DFT results

At the DFT (PBEsol) level, Ni3B2 (Immm, no. 71) (+1% uniaxial strain along [001]) shows a DOS near EF (about ±0.2 eV) of 0.397 states/eV per atom, a strain energy per atom of 0.446 meV per atom and a σ_uniaxial (tensile > 0) of 1.993 GPa.

At the WC level, ordered Mo0.5W0.5Pt2 (C2/m, no. 12) (+1.6% biaxial strain in the (100) plane) shows a DOS near EF (about ±0.2 eV) of 0.603 states/eV per atom.

At the r2SCAN+SOC level, Pt2Ni3Al5 (C2/m) (+3% biaxial strain in the (001) plane) shows a DOS near EF (about ±0.2 eV) of 0.386 states/eV per atom.

According to hybrid DFT (HSE06), TaCs2Cl4I2 (I4/mmm, no. 139) has a DOS near EF (about ±0.2 eV) of 0.844 states/eV per atom.

According to DFT (r2SCAN), Cu2SnS3 (Immm) has a DOS near EF (about ±0.2 eV) of 0.519 states/eV per atom.

At the r2SCAN+SOC level, BaLa2Ir (R-3m) shows a DOS near EF (about ±0.2 eV) of 0.894 states/eV per atom.

At the GFN1-xTB (tight binding) level, zirconium monosulfide (ZrS) (P4/nmm, no. 129) (+1.5% biaxial strain in the (110) plane) shows a DOS near EF (about ±0.2 eV) of 3.845 states/eV per atom, an average Fermi velocity of 0.755 10⁵ m/s and a ⟨σ∥⟩ (tension positive) of 1.430 GPa.

At the optPBE-vdW level, Au4Ti (I4/m, no. 87) (+1% biaxial strain in the (001) plane) (remark: doubtful: the average over energy may be far from the value at the Fermi level itself, and can even change the other way) shows a DOS near EF (about ±0.2 eV) of 0.738 states/eV per atom.

According to DFT (r2SCAN), InV3 (P63/mmc, no. 194) (remark: doubtful: the average over energy may be far from the value at the Fermi level itself, and can even change the other way) has a DOS near EF (about ±0.2 eV) of 1.271 states/eV per atom.

According to BLYP, In2B2NAs3 (Amm2, no. 38) has a DOS near EF (about ±0.2 eV) of 0.430 states/eV per atom.

According to hybrid DFT (HSE06), SnAlFe (I4mm, no. 107) has a DOS near EF (about ±0.2 eV) of 0.208 states/eV per atom, a spin polarisation near the Fermi level of -0.90 % and a maximum atom-resolved spin moment of 1.841 Bohr magnetons.

At the PBEsol+SOC level, Zn5CoFe4 (P4/mmm, no. 123) shows a DOS near EF (about ±0.2 eV) of 0.738 states/eV per atom, a maximum atom-resolved spin moment of 2.302 Bohr magnetons and a maximum absolute local orbital moment of 0.076 Bohr magnetons.

According to MS2, fcc Ir (Fm-3m) (+1.5% biaxial strain in the (110) plane) has a DOS near EF (about ±0.2 eV) of 0.912 states/eV per atom, an average Fermi velocity of 7.805 10⁵ m/s, a strain energy per atom of 15.98 meV per atom and a ⟨σ∥⟩ (tension positive) of 12.06 GPa.

At the hybrid DFT (HSE06) level, RhAlH6 (R-3m, no. 166) shows a DOS near EF (about ±0.2 eV) of 0.089 states/eV per atom.

At the WC level, GaNiTi4N2 (P-6m2, no. 187) (-1.5% uniaxial strain along [1-100]) shows a DOS near EF (about ±0.2 eV) of 0.714 states/eV per atom.

According to BLYP, Cu5Ir (P4/mmm, no. 123) has a DOS near EF (about ±0.2 eV) of 0.620 states/eV per atom.

At the DFT (PBEsol) level, USiS (P4/nmm, no. 129) (+2.4% biaxial strain in the (001) plane) shows a DOS near EF (about ±0.2 eV) of 1.660 states/eV per atom, a spin polarisation near the Fermi level of 71.37 %, a maximum atom-resolved spin moment of 1.476 Bohr magnetons, a strain energy per atom of 21.51 meV per atom and a ⟨σ∥⟩ (tension positive) of 7.369 GPa.

According to DFT (r2SCAN), Ni7SiAs2 (I4/mmm) has a DOS near EF (about ±0.2 eV) of 0.410 states/eV per atom.

At the DFT (r2SCAN) level, MoW2 (Cmcm, no. 63) (+1.6% biaxial strain in the (001) plane) shows a DOS near EF (about ±0.2 eV) of 0.445 states/eV per atom and a ⟨σ∥⟩ (tension positive) of 7.688 GPa.

According to DFT (r2SCAN), CoTi2Sb (P21/m, no. 11) (on the lattice of Zr2CoSb) has a DOS near EF (about ±0.2 eV) of 0.762 states/eV per atom, an isotropic shear modulus μ (Hill approximation) of 35.24 GPa, a Young's modulus E in the Hill approximation of 85.48 GPa, a VRH Poisson's ratio of 0.213, a polycrystalline longitudinal sound velocity of 4.081 km s⁻¹ and a polycrystalline shear wave velocity of 2.465 km s⁻¹.

According to DFT (r2SCAN), K2AgAuTe2 (P-6m2) has a DOS near EF (about ±0.2 eV) of 0.028 states/eV per atom, an isotropic shear modulus μ (Hill approximation) of 15.73 GPa, a Young's modulus E in the Hill approximation of 39.99 GPa, a second-order elastic constant C11 of 81.13 GPa, a second-order elastic constant C12 of 42.01 GPa and a second-order elastic constant C13 of 10.87 GPa.

At the rev-vdW-DF2 level, InPt4Ce (F-43m, no. 216) (+1% biaxial strain in the (001) plane) (remark: doubtful: the smearing may have much effect on the result) shows a DOS near EF (about ±0.2 eV) of 1.081 states/eV per atom.

According to LAK, Al4Pd2Sc3 (P-6, no. 174) (on the lattice of Sc3Pd2In4) has a DOS near EF (about ±0.2 eV) of 0.354 states/eV per atom.

According to TPSS, rhodium (Rh) (Fm-3m, no. 225) has a DOS near EF (about ±0.2 eV) of 1.314 states/eV per atom and an average Fermi velocity of 6.078 10⁵ m/s.